| Compound | Theory | Shortest Ru-Si distance (adsorbate Ru, surface Si) [Å] | Shortest Ru(adsorbate)–Ru(surface) bond length [Å] | Shortest Cl-Ru distance (adsorbate Cl, surface Ru) [Å] | Intramolecular Ru–C bond length of the adsorbed species [Å] | Intramolecular C–O bond length of the adsorbed species [Å] | Intramolecular Ru–Cl bond length of the adsorbed species [Å] |
|---|---|---|---|---|---|---|---|
| RuCl(CO) adsorbed at the Ru/Si-terminated (110) face of CsCl-type RuSi | rev-vdW-DF2 | 2.31 | 2.83 | 2.51 | 1.87 | 1.17 | 2.34 |